DD-PBE0 on HSE06 geometries gives the Al_Hf–Y_Zr center in HfZrO4 (HZO) in Pc, monoclinic (polar orthorhombic phase, Hf and Zr in alternate (001) planes, charge -1, spin 1/2, about C1 symmetry, nucleus: Zr with 7 O at 2.00 to 2.31 Å, 3.2 Å from the atom with the most spin) (remark: this charge is never the stable one) a quadrupolar coupling constant of ⁹¹Zr of 46.0 MHz and a spin-up minus spin-down electron count in the atom's Voronoi cell of -0.003 electrons.
DFT-PBEsol predicts that Ti54Al36C10 with an amorphous structure (liquid-quenched) (remark: some light atoms bonded to each other; a learned potential made the glass) has a DOS(EF) of 0.84 states/(eV atom).
PBEsol on r2SCAN geometries gives vacancy-mediated Sn diffusion in RuSi (ruthenium monosilicide) in Pm-3m, cubic (Sn substituting for Ru together with an Ru vacancy as the initial state, whose lowest-energy solute-vacancy complex places Sn on an Si site) (remark: not checked against measurements; may not be converged with the cell's size; the host rearranges differently round the pair and the lone vacancy) a solute–vacancy binding enthalpy at 0 K (positive when the pair is bound) of 0.53 eV.
RPBE//rev-vdW-DF2 predicts that the reaction CCHCHCHC* → CCHCCHC* + H* on Si-terminated TiSi(210) (axes b < c < a) (remark: not checked against measurements) has a ΔE of reaction with adsorbates at infinite separation of 0.52 eV.
optB88-vdW//rev-vdW-DF2 gives CH2OH adsorbed on Ir(211) precovered with 1.6 hfac per nm² (1.82 nm² cell, hfac: hexafluoroacetylacetonate) (remark: the same calculation in rev-vdW-DF2 missed its lab check on clean surfaces) an E_f [CH4(g)/H2O(g)/H2(g) reference] of -0.09 eV.
PW6B95-D3(BJ)//ωB97X-D3(BJ) predicts that the gas-phase formation of SiH2IOCH(CH3)2 and HI from SiH2I2 and CH3CH(CH3)OH by protonolysis (remark: the same calculation in ωB97M-V missed its lab check on activation energies) has an activation enthalpy at 298 K relative to the separated reactants on the singlet surface of 14.1 kJ/mol.
LAK ΔSCF on r2SCAN geometries predicts that a metal with a share of the trapped electrons at an O vacancy holding one H (charge -1; with two electrons trapped on metals) in amorphous In-Ga-Zn oxide (In:Ga:Zn = 3:1:2) (remark: not checked against measurements; a learned potential made the glass; without the cell's charged background, about 0.2 eV higher per unit of positive charge; most sites may ionize in a larger cell; some sites aren't minima in HSE06; some sites include a lasting rearrangement of the glass; most sites are probably less stable than at charge +1) has an In 3d binding energy minus its mean value in the defect-free film (averaged over 28 In sites) of -0.46 eV, a minimum In 3d core-level shift (CLS) across 28 In sites, referenced to the mean In binding energy in the defect-free film of -1.27 eV, a highest In 3d core-level shift among 28 In sites, relative to the mean In 3d binding energy of the defect-free film of 0.19 eV, an In 3d XPS binding-energy shift from the element's average in the defect-free film (mean over the 10 sites 3-fold coordinated by O) of -0.53 eV, an In 3d XPS binding-energy shift from the element's average in the defect-free film (mean over the 6 sites 4-fold coordinated by O) of -0.35 eV and an average In 3d binding energy of the 4 sites bonded to 4 O and 1 H minus the average for In in the defect-free film of -0.67 eV.
CCSD(T)//ωB97X-D3(BJ) gives the gas-phase dissociative ionization e⁻ + ScCl2(NHtBu) → ScCl(NHtBu)⁺ + Cl + 2 e⁻ (remark: not checked against measurements) a thermodynamic threshold energy at 0 K of 11.15 eV.
HISS predicts that Os_Al in AlN (aluminum nitride) (total magnetization (μB): 1 for q = 0, 2 for q = -1) (remark: such values missed their lab check) has a PL FWHM (0 K, electron capture, initial charge 0) of 0.54 eV and an emission bandwidth at 0 K for hole capture by a center of charge -1 of 0.54 eV.
DFT-r2SCAN gives an O atom (bonded to 3 Ga; 3.81 Å from the defect) at an O vacancy holding two H (charge 0; as two H on metals; the missing O was bonded to 2 In and 2 Ga; nearest metals Ga at 2.2 Å, Ga at 2.2 Å, In at 2.3 Å, In at 2.8 Å and In at 3.4 Å) in amorphous indium-gallium oxide (1:1 In:Ga) (remark: such values missed their lab check; a learned potential made the glass) a ¹⁷O NMR quadrupolar coupling parameter C_Q of 4.82 MHz and an asymmetry parameter η of the electric field gradient tensor of 0.36.
HISS predicts that O vacancy close to the Si(001)/HfSiO4 interface (amorphous HfSiO4 side, 2.7 Å from Si/HfSiO4 interface 1 at the upper Si(001) face, site with 2 Hf and 1 Si as bonded neighbors) (remark: one site in one model; shallow levels aren't counted; includes a wider rearrangement of the stack; a lower structure may be missing) has a most stable defect charge state with the Fermi energy at the top of the silicon valence band of 2 e and a most stable charge state for a Fermi level at the Si conduction-band edge of 0.00 e.
DFT-r2SCAN predicts that Ga on Si's site next to S on C's site in 4H-SiC in P63mc (4H polytype, charge +1, on the Si site with 4 C at 1.89 to 1.90 Å and the C site with 4 Si at 1.89 Å, atom: S with 3 Si at 2.15 to 2.17 Å and 1 Ga at 2.27 Å, part of the defect) has a net Bader charge on S in the ground state of -1.51 e.